First-principles data

aqueous half-reaction [RuO(H2O)5]²⁺ + e⁻ ⇌ [Ru(OH)2(H2O)4]⁺ / ωB97M-V/C-PCM//B3LYP-D4 with no outer waters and a literature proton hydration energy (remark: the same calculation in ωB97M-V/SMD missed its lab check) / E°_red (vs. SHE): 1.68 V
the aqueous half-reaction [Pd(OH)6]²⁻ + 2 H⁺ + 2 e⁻ ⇌ [Pd(OH)4]²⁻ + 2 H2O / PBE0-D3(BJ)/SMD//B3LYP-D4 with 12 explicit outer waters (remark: the method's mean absolute error on like measurements is 0.19 V) / E°_red (vs. SHE): 1.33 V
aqueous half-reaction [Pd(OH)3(H2O)3]⁺ + 2 H⁺ + 2 e⁻ ⇌ [Pd(OH)(H2O)3]⁺ + 2 H2O / ωB97M-V/C-PCM//B3LYP-D4 with no outer waters (remark: the same calculation in ωB97M-V/SMD missed its lab check) / E°_red (vs. SHE): 1.69 V
electrochemical reduction of [Pd(OH)₃(H₂O)₃]⁺(aq) by 2 e⁻ to give [Pd(OH)₃(H₂O)]⁻(aq) with loss of 2 H₂O / PBE0-D3(BJ)/SMD//B3LYP-D4 with 12 explicit outer waters (remark: the method's mean absolute error on like measurements is 0.19 V) / E°_red (vs. SHE): 1.24 V